Task: estimate the DFT (r2SCAN) result for Nb on Ag's site at the top of the slip by 1/6[11-2] on (111) in Ag in Fm-3m.
Answer: magnetic moment of Nb (on the site nearest the fault plane) 1.60 μB and magnetic moment of Nb (far from the fault) 1.45 μB